Calculated properties

Q: What does DFT-r2SCAN give for a Zn atom (bonded to 3 O; to 4 O without the defect; 2.66 Å from the defect) at an O vacancy (charge 0; the missing O was bonded to 1 In and 3 Zn; nearest metals Zn at 1.8 Å, In at 1.9 Å, Zn at 2.3 Å and Zn at 2.7 Å) in amorphous InGaZnO4 of low density (5.24 g/cm³) (remark: not checked against measurements; a learned potential made the glass; with the core hole its sign may differ)?
A: The initial-state Zn 1s binding energy relative to the average for zinc in the defect-free film is 0.23 eV and the change in the atom's initial-state Zn 1s binding energy on introducing the defect is 0.72 eV.